Calculated properties

Sc2Cr2O7 in C2/m, no. 12 | r2SCAN+U | shortest Cr–O bond length: 1.76 angstrom | shortest Sc–O bond length: 2.04 angstrom
Sc2Ir3In in P-3m1, no. 164 | r2SCAN | shortest Sc–Ir bond length: 2.74 angstrom | shortest Ir–In bond length: 2.78 angstrom